Simulation summary

formula & symmetry & system & experiment & theory & remark & result \\
\hline
AgTa2S4 & - & 2D slab & - & revPBE & - & computed band gap 0.00 eV \\
WReS4 & - & 2D slab & - & DFT (PBEsol) & - & average distance from each atom to its closest neighbor 2.375 Å; separation of the outermost nuclei along the surface normal 3.276 Å; a-axis lattice constant 5.381 Å; cell length b 6.296 Å; mean distance between the tungsten site and the 6 closest atoms 2.411 Å \\
zinc-blende GaSb & F-43m & - & bulk modulus = 56.35 GPa (cubic, 298 K) & r2SCAN meta-GGA & - & bulk modulus K 52 GPa \\
GeWO5 & I4mm & - & - & DFT (PBE) & - & computed band gap 1.91 eV \\
Ga2Al2B3As7 & No. 119 & - & - & PBE+D3 & - & harmonic average of the effective mass of holes over crystal directions 0.193 m₀ \\
SrAg2Si2 & No. 139 & (001)-plane biaxial strain: +3%, cell clamped out of plane & - & PET-MAD-S 1.6 (machine-learned potential) & without LO-TO splitting & highest Γ-point phonon frequency 383 cm^-1 \\
TiSiO4 & No. 216 & lattice fixed to that of SnSiO4 & - & r2SCAN meta-GGA & doubtful & harmonic average of the effective mass of holes over crystal directions 1.719 m₀ \\
KVRe2O8 & No. 164 & - & - & PBE+U & - & atomic volume 18.1 Å³ per atom \\
Sr3ScNbO7 & No. 107 & - & - & SevenNet-l3i5 (machine-learned potential) & - & formation energy -2.97 eV atom⁻¹ \\
Ta3Ti2C5 & No. 12 & +1.5% [010] uniaxial strain & - & SCAN & - & density of states within about 0.2 eV of the Fermi energy 0.285 states/eV per atom \\
ZrTiSi4 & F222 & -1.6% biaxial strain in the (010) plane & - & r2SCAN meta-GGA & - & atomic volume 14.9 Å³ per atom \\
C15 ScAl2 & No. 227 & +0.75% [111] uniaxial strain & - & DFT (PBE) & - & density of states within about 0.2 eV of the Fermi energy 0.610 states/eV per atom; E_strained − E_unstrained 0.456 meV/atom; stress along the uniaxial loading direction (positive for tension) 1.114 GPa \\